{"formula": "Mg4RhNi", "sg": "I422", "case": "neutral O interstitial, 24-atom cell", "xc": "DFT (r2SCAN)", "DOS within ~0.4 eV of E_F [states/eV per atom]": 0.404}
{"formula": "LaY3Po4", "sg": "Pm-3m", "xc": "DFT (PBEsol)", "DOS within ~0.4 eV of E_F [states/eV per atom]": 0.718}
{"formula": "trigonal NiPdCoSi6", "sg": "P3m1", "case": "neutral Pd antisite on the Co site, calculated in a cell of 36 atoms", "xc": "vdW-DF2", "DOS within ~0.4 eV of E_F [states/eV per atom]": 0.240}
{"formula": "Sc3Cu7Zn2", "sg": "R-3m", "case": "Ag substituting for Cu (7-fold site), 14.3% Ag", "xc": "DFT (r2SCAN)", "DOS within ~0.4 eV of E_F [states/eV per atom]": 0.632}
{"formula": "tetragonal NiPt3Fe4", "sg": "P4/mmm", "case": "substitutional Cu on the Pt site (site 2 of 2), Cu doping level: 16.7%", "xc": "SCAN+rVV10", "DOS within ~0.4 eV of E_F [states/eV per atom]": 0.650, "degree of spin polarisation around E_F [%]": -55.95, "total magnetization of the cell [μ_B]": 27.93, "maximum local spin moment [μ_B]": 3.183}
{"formula": "delta-Al3Pd2", "sg": "P-3m1", "case": "substitutional Zn on the Pd site, sublattice concentration 1/18", "xc": "mBEEF", "DOS within ~0.4 eV of E_F [states/eV per atom]": 0.227}
{"formula": "Hf6O", "sg": "R-3", "case": "neutral Hf vacancy, 28-atom cell", "xc": "DFT (r2SCAN)", "DOS within ~0.4 eV of E_F [states/eV per atom]": 0.621}
{"formula": "Pt2CuAl2", "sg": "P4/mbm", "xc": "DFT (PBEsol)", "DOS within ~0.4 eV of E_F [states/eV per atom]": 0.244}
{"formula": "orthorhombic InAuPt2La3Mg2", "sg": "Amm2", "case": "neutral La interstitial, calculated in a cell of 36 atoms", "xc": "MS-PBEl", "DOS within ~0.4 eV of E_F [states/eV per atom]": 0.637}
{"formula": "monoclinic Zr2Hf5C3N4", "sg": "Cm", "case": "substitutional Se on the N site (site 3 of 4), sublattice concentration 1/12", "xc": "TM", "DOS within ~0.4 eV of E_F [states/eV per atom]": 0.255}
{"formula": "orthorhombic SnSi7C2Ge6", "sg": "Imm2", "xc": "GFN1-xTB (tight binding)", "DOS within ~0.4 eV of E_F [states/eV per atom]": 0.254}
{"formula": "monoclinic HgCu2GeSe2Te2", "sg": "C2", "case": "substitutional In on the Hg site, sublattice concentration 1/4", "xc": "hybrid DFT (HSE06)", "DOS within ~0.4 eV of E_F [states/eV per atom]": 0.136}
{"formula": "hexagonal Al6Ag4Ca", "sg": "P-6m2", "case": "substitutional Pd on the Ag site (9-fold site), sublattice concentration 1/12", "xc": "hybrid DFT (HSE06)", "DOS within ~0.4 eV of E_F [states/eV per atom]": 0.250}
{"formula": "monoclinic Nb3TaTi4C8", "sg": "C2/m", "case": "neutral vacancy on the Nb sublattice (site 1 of 2), calculated in a cell of 48 atoms", "xc": "DFT (PBEsol)", "DOS within ~0.4 eV of E_F [states/eV per atom]": 0.259}
{"formula": "hexagonal Zr5Ge3N", "sg": "P63/mcm", "case": "substitutional B on the N site, sublattice concentration 1/4", "xc": "hybrid DFT (HSE06)", "DOS within ~0.4 eV of E_F [states/eV per atom]": 0.384}
{"formula": "hexagonal Rh3LaB2", "sg": "P6/mmm", "xc": "BEEF-vdW", "DOS within ~0.4 eV of E_F [states/eV per atom]": 0.461}